With r2SCAN+rVV10, we obtain for monolayer WS2 with an adsorbed Pt_5 cluster (lowest flat-lying form) a min. d(Pt–Pt), intracluster of 2.55 Å, a distance to the nearest surface S atom of 2.18 Å, a qB(cluster) of -0.10 e, a ms of the cluster (Hirshfeld, net) of 1.3 μ_B and an E_adh (vs. isolated cluster at its as-adsorbed geometry, positive if bound) of 4.17 eV.

With transition-state theory on optB88-vdW//r2SCAN+rVV10, we obtain for the reaction Mo(CO)6 → Mo(CO)5* + CO* at a full inhibitor layer of CF3COOH (bound by CF3COOH → C2OF3* + O* + ½ H2; 3.4 per nm²) on bare W(110) (1.48 nm² cell, gas at 10 Pa) (remark: not checked against measurements; a higher saddle may lie on the way; the inhibitors move aside, over an unknown barrier; the product can fall back, so it assumes a further step that takes 1 s; with estimated vibrations) a base-10 logarithm of the per-site net rate in s⁻¹ at 150 °C, assuming no competing reactions of -14.5, a base-10 logarithm of the per-site net rate in s⁻¹ at 250 °C, assuming no competing reactions of -14.7 and a base-10 logarithm of the per-site net rate in s⁻¹ at 350 °C, assuming no competing reactions of -14.8.

With r2SCAN, we obtain for the (O_i + Cl_O) complex in monoclinic ZrO2 (No. 14) (charge +1, on the O site with 3 Zr at 2.05 to 2.16 Å, atom: O with 1 O at 1.49 Å and 2 Zr at 2.14 to 2.26 Å, part of the defect) a ground-state partial charge on oxygen from Bader analysis of -0.71 e.

With HSE06, we obtain for the point defect C_i in monoclinic HfO2 (charge +1, spin 1/2, about C1 symmetry, nucleus: O with 1 C at 1.41 Å and 3 Hf at 2.16 to 2.32 Å, 1.41 Å from the atom with the most spin) a ¹⁷O principal hyperfine coupling constant (smallest in magnitude) of 0.51 MHz, a principal component of A(¹⁷O) with the second-largest magnitude of 2.40 MHz, a largest-magnitude principal value of the ¹⁷O hyperfine tensor of -43.7 MHz and a core-polarisation term of the isotropic ¹⁷O HFCC of 10.5 MHz.

With PBEsol, we obtain for Al:HfO2 in the non-polar Pbcn phase, with Al on 6.25% of cation sites and compensating V_O on 1.56% of O sites (clamped to the polar phase's (001) plane at -2% biaxial strain, in its own lowest orientation, one quasi-random Hf30Al2O63 cell) (remark: not checked against measurements) a calculated band gap Eg (counting any defect levels) of 4.0 eV.

Calculations on the aqueous cleavage of the Si-O bond of Si(OH)2-O in the ring Si(OH)2O(Si(OH)2O)2 (a cluster model of strained SiO2) by OH⁻ (3 further explicit waters, etchant at 1 mol/L, associative path) with ωB97M-V/C-PCM//B3LYP-D4 (remark: this method missed its lab check; the change with temperature is unreliable) yield a common logarithm of the transition-state theory (TST) rate per bond per second in 1 molar etchant at 80 °C of 3.6.

With PBE0-D3(BJ)//ωB97X-D3(BJ), we obtain for the gas-phase dissociative electron attachment e⁻ + ZnHPh → ZnPh + H⁻ (remark: not checked against measurements) a thermochemical threshold at 0 K of 2.63 eV.

Calculations on a Ga atom (bonded to 4 O at 1.84 to 1.88 Å) in amorphous InGaZnO4 of low density (5.24 g/cm³) (defect-free, quenched sample 2) with r2SCAN with semicore states (remark: such values missed their lab check; a learned potential made the glass) yield a C_Q(⁷¹Ga) of 19.9 MHz.

With r2SCAN, we obtain for H interstitial in an amorphous Ga-Zn mixed oxide (Ga:Zn = 5:1 by moles of metal) (charge +1, as a hydroxyl whose O is bonded to Ga at 2.06 Å, Zn at 2.07 Å, Ga at 2.25 Å, with the next O 2.24 Å from H) (remark: a learned potential made the glass; this method's wavenumbers just missed their lab check) an O-H stretching mode frequency (harmonic) of 3662 cm-1, a d_O-H of 0.971 Å and a Bader charge of the hydrogen atom of 0.57 e.

Calculations on the Cu(110) slab with a single Mo-for-Cu substitution at 1.2 Å depth with BEEF-vdW on rescaled rev-vdW-DF2 geometries (remark: the same calculation in rev-vdW-DF2 missed its lab check on pure metals) yield a Mo-for-Cu substitution energy vs. solid molybdenum and copper of 1.88 eV and an energy of segregation from the corresponding site 3.7 Å deep to this site (negative if favorable) of 0.12 eV.

Calculations on RuCp2 adsorbed on fluorinated bixbyite In2O3(111), with 3.4 bridging F per nm² (coverage 0.56 per nm², intact) with RPBE-D3//r2SCAN+rVV10 (remark: not checked against measurements) yield an E_ads (negative for stable adsorption) of -0.97 eV.

With r2SCAN+rVV10 on rescaled r2SCAN geometries, we obtain for interstitial Cl in Pd (Fm-3m) (most stable site, Cl next to 6 Pd, Cl taken from Cl2 gas) (remark: not checked against measurements; run without spin, though r2SCAN would give the crystal moments) a dissolution energy neglecting zero-point vibrations of 3.03 eV and a ZPE-corrected solution energy (ZPE from r2SCAN) of 3.07 eV.

Calculations on Si2H6* → SiH3SiH2* + H* on Si-terminated tetragonal MoSi2(112) with 16.9 preadsorbed Si atoms/nm² (1.24 nm² cell) with harmonic transition-state theory on RPBE//rev-vdW-DF2 (remark: the surface itself rearranges; the layer rearranges into a lower form than its reference; the layer has a lower arrangement that the search missed; counts from the reactant's rearranged layer) yield a log10 of the reverse rate constant in s⁻¹ at 300 °C, per site at unit coverages of -1.2.

With RPBE on r2SCAN+rVV10 geometries, we obtain for single Al atom on freestanding 1H-WSe2 monolayer with an Se divacancy formed by removing the top and bottom Se atoms of one column (remark: the same calculation in r2SCAN+rVV10 missed its lab check) a −ΔE_ads at the most stable site, relative to the free atom of 1.47 eV, a transition-state energy for penetration relative to the free atom of 0.53 eV, an energy relative to an adatom on the pristine sheet at its deepest site of -1.09 eV and a transition-state energy for passing through the sheet, relative to an adatom on the pristine sheet of 0.91 eV.

With rev-vdW-DF2, we obtain for the band of the O-H stretch of hydrogen-bonded OH bonded to two Al (one mode per cell) at the reacting site after the step O-H* + MoOCl4 → O-MoOCl3* + HCl on hydroxylated alpha-Al2O3 (0001) carrying 15.3 × 10¹⁴ bridging OH/cm² (1.4 nm² cell) (remark: the product may have lower forms) an avg. bond length (stretching bonds) of 0.974 Å.

With r2SCAN, we obtain for an In atom (with a share of the trapped electrons; neighbours O at 2.16, 2.22, 2.25, 2.27 and 2.61 Å; nearest metal In at 2.73 Å; 5.83 Å from the defect) at an O vacancy holding one H (charge -1; as H on metal; the missing O was bonded to 3 In and 1 Zn; nearest metals Zn at 1.6 Å, In at 2.1 Å, In at 2.2 Å, In at 3.6 Å and In at 3.7 Å) in amorphous 4:1:1 indium-gallium-zinc oxide (remark: not checked against measurements; a learned potential made the glass; it may ionize in a larger cell; metals trap two of the electrons, and in HSE06 such forms are almost never as stable as charge +1; includes a lasting rearrangement of the glass; without the cell's charged background, about 0.2 eV higher per unit of positive charge; with the core hole its sign may differ) an In 1s XPS binding energy shift (initial-state approximation) referenced to the mean of all In sites in the defect-free film of 0.34 eV and an In 1s binding energy shift in the initial-state approximation, relative to the same atom without the defect of -0.26 eV.

Calculations on the step along [0-11] (that of faces tilted towards (100)) on the (211) surface of Mo (Im-3m) (unreconstructed, one layer high, from the vicinal (311) surface with terraces 7.2 Å wide, mean over the Mo atoms with 12 neighbours within 3.25 Å) with PBEsol yield an outward relaxation perpendicular to the vicinal surface relative to the bulk-terminated position of 0.04 Å, an average bond length change relative to bulk of -0.8 % and an εd − EF (occupied states only) of -2.58 eV.

With binary-encounter-Bethe (BEB) theory on Hartree-Fock orbitals with an ωB97M-V threshold, we obtain for gaseous PtBr4 (name: platinum tetrabromide) (remark: not checked against measurements; Hartree-Fock's electronic state may differ from DFT's; a ground state's spin is unsure) a peak electron-impact TICS of 19.8 Å² and an electron kinetic energy at the ionisation cross-section peak (E_peak) of 66 eV.

With binary-encounter-Bethe (BEB) theory on Hartree-Fock orbitals with an ωB97M-V threshold, we obtain for gaseous SnCl3(OiPr) (name: trichloro(isopropoxo)tin) (remark: not checked against measurements) a kiz (Maxwellian, Te = 2 eV) of 2.3e-16 m³/s, a kiz (Maxwellian, Te = 3 eV) of 2.6e-15 m³/s, a kiz (Maxwellian, Te = 5 eV) of 2.1e-14 m³/s and a kiz (Maxwellian, Te = 10 eV) of 1.3e-13 m³/s.

Calculations on the surface reaction CH3N(C)CHCH2_ads → CH3N(C)CHCH_ads + H_ads on CoAl(110), Al/Co termination with rev-vdW-DF2 (remark: the program warned about an electronic state) yield a breaking C-H bond distance at the TS of 1.69 Å, a magnitude of the imaginary vibrational wavenumber at the saddle point, slab kept rigid of 739 cm-1, a net QTAIM charge on the adsorbate in the transition state of -1.32 e and a zero-point energy correction to the forward activation energy of -0.21 eV.

With r2SCAN, we obtain for a Zn atom (neighbours O at 1.95, 1.96 and 1.98 Å; H at 1.70 Å; nearest metal Zn at 2.86 Å; 1.7 Å from the defect) at an O vacancy holding one H (charge +1; as H on metal; the missing O was bonded to 4 Zn; nearest metals Zn at 1.9 Å, Zn at 2.1 Å, Zn at 2.4 Å, Zn at 2.8 Å and Zn at 2.9 Å) in amorphous 1:1:4 indium-gallium-zinc oxide (remark: not checked against measurements; a learned potential made the glass; without the cell's charged background, about 0.2 eV higher per unit of positive charge; with the core hole its sign may differ) a Zn 1s XPS binding energy shift (initial-state approximation) referenced to the mean of all Zn sites in the defect-free film of 0.55 eV and a Zn 1s binding energy shift in the initial-state approximation, relative to the same atom without the defect of 0.74 eV.

With r2SCAN ΔSCF, we obtain for the (Ti_Si + C_N) complex in beta-Si3N4 (No. 176) (charge -1, on the N site with 3 Si at 1.73 to 1.74 Å, atom: Ti with 1 C at 1.86 Å and 3 N at 1.91 Å, part of the defect) (remark: such values missed their lab check, which had only other elements) a Ti 2p core-level binding energy shift relative to substitutional Ti on the Si site in charge state 0 of -1.75 eV, an initial-state component of the Ti 2p XPS chemical shift, referenced to titanium substituting for silicon in the 0 charge state of -1.70 eV and a final-state contribution to the Ti 2p core-level shift relative to Ti on the Si site in charge state 0 of -0.05 eV.

With detailed balance with unit sticking on optB88-vdW//rev-vdW-DF2, we obtain for C2H2 adsorbed on Ni/Si-terminated NiSi(010) (axes b < a < c) (remark: the same calculation in rev-vdW-DF2 missed its lab check on binding energies) a base-10 logarithm of the desorption rate constant in s⁻¹ at 200 °C of -10.7, a base-10 logarithm of the desorption rate constant in s⁻¹ at 300 °C of -5.9 and a base-10 logarithm of the desorption rate constant in s⁻¹ at 400 °C of -2.5.

With r2SCAN on HSE06 geometries, we obtain for the point defect Al_Ti in tetragonal SrTiO3 (No. 140) (charge +1, spin 1, about C1 symmetry) (remark: some of the distortion may be the host's own) a combined contribution of all aluminum atoms to the net spin magnetisation of -0.02 electrons, a combined contribution of all oxygen atoms to the net spin magnetisation of 2.15 electrons, a combined contribution of all strontium atoms to the net spin magnetisation of -0.03 electrons and a combined contribution of all titanium atoms to the net spin magnetisation of -0.11 electrons.

Calculations on a Si atom (in C6H14NSi; bonded to N, and to 3 Ru of the surface) of reacted SiH3(NiPr2) (split into C6H14NSi (on Ru) and 3 × H (on Ru)) on pristine Ru(0001) (coverage 0.99 per nm²) with r2SCAN ΔSCF on r2SCAN+rVV10 geometries (remark: its lab check passed, but had no case like this; other products may be lower) yield a BE(Si 2p3/2) relative to the Fermi edge with single-line experimental calibration of 99.12 eV.

Calculations on the point defect Fe_Si in 3C-SiC with r2SCAN yield a minimum Fe–C interatomic distance in charge state +2 of 1.88 Å, an off-centre displacement of the Fe atom at charge +2 of 0.01 Å, a minimum Fe–C interatomic distance in charge state -1 of 2.00 Å and an off-centre displacement of the Fe atom at charge -1 of 0.00 Å.

Calculations on O interstitial in amorphous In-Ga-Zn-O (In:Ga:Zn = 1:1:2) (at a site where it rests at charge 0 as a peroxide ion, with O bonded to Zn at 2.01 Å, In at 2.17 Å, and O bonded to Zn at 1.97 Å, In at 2.29 Å) with HSE06 (remark: a learned potential made the glass; not checked against measurements, and a related check on crystals missed; one site in one model; includes a lasting rearrangement of the glass) yield a (0/2-) level relative to the valence band maximum of 1.59 eV.

Calculations on the gas-phase oxidative addition of HCl to Pt(CH3)2(CO) to form PtH(CH3)2Cl(CO) with PW6B95-D3(BJ)//ωB97X-D3(BJ) (remark: the same calculation in ωB97M-V missed its lab check on activation energies) yield a Δ‡H at 298 K (singlet PES, referenced to separated reactants) of 0.1 kJ/mol.

Calculations on Ge on Si's site next to interstitial F in alpha-quartz SiO2 (P3221) (charge 0, spin 1/2, about C1 symmetry, nucleus: F with 1 Ge at 1.82 Å and 1 O at 2.02 Å, part of the defect, 2.02 Å from the atom with the most spin) with DD-PBE0 on HSE06 geometries (remark: HSE06, which gave the structure, may spread the hole too far) yield a ¹⁹F isotropic hfc constant of 369 MHz, a ¹⁹F dipolar hyperfine coupling T (A∥ = A_iso + 2T) of 407 MHz and a spin density integrated over the atom's Voronoi cell of 0.192 electrons.

Calculations on wurtzite Al0.67Sc0.33N alloyed with Ga at 8.33% of the cation sites ((0001) film at +1% biaxial strain, one quasi-random Al28Sc16Ga4N48 cell, single domain) with PBEsol (remark: not checked against measurements) yield a stiffness matrix element C11 of 286 GPa, a stiffness matrix element C12 of 143 GPa, a stiffness matrix element C13 of 129 GPa, a stiffness matrix element C33 of 165 GPa and a stiffness matrix element C44 of 101 GPa.

Calculations on the point defect Zn_i in zincblende Ge0.5Si0.5 with DD-RSH-CAM (remark: a lower state may be missing; this method missed its lab check on levels) yield a ZPL energy for hole capture by the 0 charge state of 0.53 eV, a relaxation energy E_rel (hole capture, initial charge 0) of 0.04 eV, an emission peak energy for radiative hole capture in charge state 0 of 0.49 eV and an emission FWHM at room temperature for hole capture in charge state 0 of 0.11 eV.

Calculations on gaseous SiHF3 (name: trifluorosilane) with ωB97M-V//ωB97X-D3(BJ) yield a weight of F-centered 2p orbitals in the vertical-ionization hole orbital of 45 %, a weight of H-centered 1s orbitals in the vertical-ionization hole orbital of 41 %, a weight of Si-centered 3s orbitals in the vertical-ionization hole orbital of 5 %, a weight of Si-centered 3p orbitals in the vertical-ionization hole orbital of 5 % and a root-mean-square orbital radius r_rms of the electron removed by vertical ionization of 1.6 Å.